Simulation summary

According to DFT-r2SCAN, a (0 1 0)-oriented surface of monoclinic K5AuCl4 (potassium gold chloride) in C2/m (slab thickness = 4.4 Å) has an ionization potential (IP) of 5.17 eV.
According to DFT-r2SCAN, a (1 1 0)-oriented surface of orthorhombic In2S3 (indium sulfide) in Imm2 (slab thickness = 11.2 Å) has an ionization potential (IP) of 6.76 eV.
At the HISS level, a (1 0 0)-oriented surface of tetragonal Rb2NaLaF6 (rubidium sodium lanthanum fluoride) in I4/m (slab thickness = 9.5 Å) shows an ionization potential (IP) of 8.62 eV.
At the DFT-r2SCAN level, a (1 1 0)-oriented surface of monoclinic AlNbO4 (slab thickness = 7.2 Å) shows an ionization potential (IP) of 7.44 eV.
At the DFT-HSE06 level, a film with its surfaces parallel to the (001) planes of Y2O3 (yttrium oxide) (approximately 13 Å thick, with Lu on the outermost Y sites) shows an ionization potential (IP) of 5.45 eV.
According to DFT-PBEsol, a (100) film of TlHBr2 (about 7 Å thick (on the ordered crystal's own axes), with Cl for the outermost Br) has an ionization potential (IP) of 6.18 eV.
At the HSE12 level, the (110) surface of Co2P2O7 in C2/m (10.0 Å film) shows an ionization potential (IP) of 8.25 eV.
According to HSE03, a sheet of TaVMo2O11 in R3m (2 layers) (remark: doubtful) has an ionization potential (IP) of 9.68 eV.
At the r²SCAN+SOC level, the (100) surface of Li2SrSnSe4 in I-42m (7.0 Å film) shows an ionization potential (IP) of 6.50 eV.
At the DFT-HSE06 level, a (1 0 0)-oriented surface of tetragonal ScIn4N5 (scandium indium nitride) in I4/m (slab thickness = 3.6 Å) (remark: doubtful) shows an ionization potential (IP) of 4.64 eV.
According to r²SCAN+rVV10, an isolated sheet of rhombohedral Hf3ZrS8 (hafnium zirconium sulfide) in R-3m (2L) has an ionization potential (IP) of 6.71 eV.
At the LDA+U level, a (0 1 0)-oriented surface of orthorhombic Cu2O3 (copper oxide) in Fdd2 (slab thickness = 14.9 Å) shows an ionization potential (IP) of 7.25 eV.